Computed values

crystal, system, theory, remark, vertical level above valence band of amorphous In3GaZn2O8 (charge +3 to +4) [eV], relaxation energy after the vertical transition (charge +3 to +4) [eV], mass-weighted displacement ΔQ between the charge states (+4/+3) [amu^½ Å]
N replacing O near the interface of an amorphous Al2O3 layer on amorphous In3GaZn2O8, "distance to interface 1 = 0.1 Å, in a-In3GaZn2O8, nearest neighbors 1 × Al, 1 × Ga, 1 × In", HSE06, one site in one model; the glass itself may hold the carrier; includes a wider rearrangement of the stack; not converged with the cell's size; an unsure charge correction; its depth differs with its charge; this method missed its lab check; includes rebonding, 0.21, 1.75, 7.7